{"compound": "Bi2Au9Ba", "space_group": "R-3m, #166", "method": "r²SCAN", "absolute value of the nuclear quadrupole coupling constant of bismuth [MHz]": 178, "highest nuclear quadrupole resonance frequency of bismuth [MHz]": 29.7}
{"compound": "zircon-type TmPO4", "method": "r²SCAN", "V_zz(P) [×10²¹ V/m²]": -0.87, "quadrupole asymmetry parameter for phosphorus": 0.00, "V_zz(O) [×10²¹ V/m²]": 9.03, "quadrupole asymmetry parameter for oxygen": 0.15, "absolute value of the nuclear quadrupole coupling constant of oxygen [MHz]": 5.59, "highest nuclear quadrupole resonance frequency of oxygen [MHz]": 1.67}